Calculated properties

Formula	Space group	Case	Functional	Calculated direct gap E_g,dir [eV]	measured
4H-SiC	P6₃mc, no. 186	+4.5% biaxial strain in the (0001) plane	PBEsol	2.950	unstrained SiC (cubic, F-43m): smallest direct gap = 6.0 eV (300 K)
Li2CuCl3	P-3m1	at 9 GPa	PBEsol0	6.037	-
Cs₂PtC₂	P3̄m1, no. 164	-	GW (G0W0 from LDA)	1.928	-
hexagonal diamond Si	P63/mmc	-	SCAN	1.441	Si (crystalline silicon, Fd-3m): smallest direct gap = 3.35 eV (E0' transition)
ordered Ge₀.₅Sn₀.₅I₂	-	2D sheet	PBE	2.352	-
Na₃CuI₄	P4̄3m, no. 215	-	PW91	2.360	-
Al₃PAs₂	P3m1, no. 156	+1% biaxial strain in the (0001) plane	PBE0	3.534	-
mullite-type Bi₂Al₄O₉	-	-	HSE06@PBE	3.987	-